r²SCAN predicts that W interstitial in a-HfO2 (charge +1, mean over cells' lowest sites) (remark: a learned potential made the glass; an electronic state is unsure) has a net Bader charge of W of 1.19 e and a total magnetisation of 1.5 Bohr magnetons.
r2SCAN on r2SCAN+rVV10 geometries gives a surface W atom (bonded to 10 W, and to Cl of the adsorbate; level with the adsorbate-free surface's top heavy atom; one of 2 alike) beside the adsorbed product of the step TiCl4 → TiCl3* + Cl* on bare (110)-oriented tungsten surface (coverage 0.88 per nm²) (remark: the product may have lower forms) an atoms-in-molecules (AIM) charge on W in the ground state of 0.10 e and a Bader charge on core-ionised W, counting the hole's positive charge of -0.46 e.